Computed values

At the PBEsol on HSE06 geometries level, Si_C in 4H-carborundum in P6₃mc, #186 (4H polytype, charge +1, spin 1/2, on the quasi-cubic site of C, about C1 symmetry, nucleus: C with 4 Si at 1.87 to 1.91 Å, 3.11 Å from the atom with the most spin, mean of 2 alike) shows an A_iso(¹³C) of 9.47 MHz, an axial component b of the carbon-13 hyperfine tensor (A∥ = a + 2b) of 10.2 MHz and a Voronoi spin population of the atom of 0.094 electrons.